With r2SCAN, we obtain for TlSmW2O8 (space group C2/c) (remark: 4f levels left out) a ∂Eg/∂p of -58.9 meV/GPa, a computed ∂Eg/∂(ln V) of 5.97 eV, a computed logarithmic volume derivative of the minimum direct bandgap of 5.60 eV and a modulus of hydrostatic compression of 101 GPa.
Calculations on BaSnN2 (space group I-42d) with r2SCAN yield a ∂Eg/∂p of 37.6 meV/GPa, a computed ∂Eg/∂(ln V) of -2.99 eV, a computed logarithmic volume derivative of the minimum direct bandgap of -2.23 eV and a modulus of hydrostatic compression of 79.5 GPa.
Calculations on Na3LiZr2Se6 (space group C2/m) with r2SCAN yield a ∂Eg/∂p of -53.1 meV/GPa, a computed ∂Eg/∂(ln V) of 2.16 eV, a computed logarithmic volume derivative of the minimum direct bandgap of 1.48 eV and a modulus of hydrostatic compression of 40.6 GPa.
With r2SCAN, we obtain for LiLa4AuO8 (space group Cmmm) a ∂Eg/∂p of 7.5 meV/GPa, a computed ∂Eg/∂(ln V) of -0.93 eV, a computed logarithmic volume derivative of the minimum direct bandgap of -0.93 eV and a modulus of hydrostatic compression of 123 GPa.
Calculations on C26H36N2O2 (space group P-1) with r2SCAN+rVV10 yield a ∂Eg/∂p of -76.3 meV/GPa, a computed ∂Eg/∂(ln V) of 0.92 eV, a computed logarithmic volume derivative of the minimum direct bandgap of 0.93 eV and a modulus of hydrostatic compression of 12.1 GPa.
With r2SCAN, we obtain for Ti2Ni2AlSb (space group I-42d) a ∂Eg/∂p of 6.0 meV/GPa, a computed ∂Eg/∂(ln V) of -0.84 eV, a computed logarithmic volume derivative of the minimum direct bandgap of -0.92 eV and a modulus of hydrostatic compression of 139 GPa.
With r2SCAN, we obtain for Ba2MgGa2P4 (space group C2/m) a ∂Eg/∂p of -16.9 meV/GPa, a computed ∂Eg/∂(ln V) of 0.88 eV, a computed logarithmic volume derivative of the minimum direct bandgap of -1.04 eV and a modulus of hydrostatic compression of 52.0 GPa.
Calculations on Tl4CrI6 (space group Cccm) with r2SCAN+U+rVV10 yield a ∂Eg/∂p of -92.0 meV/GPa, a computed ∂Eg/∂(ln V) of 1.67 eV, a computed logarithmic volume derivative of the minimum direct bandgap of 1.68 eV, a d ln μ/d ln V of the magnetic moment μ of 0.09 and a modulus of hydrostatic compression of 18.1 GPa.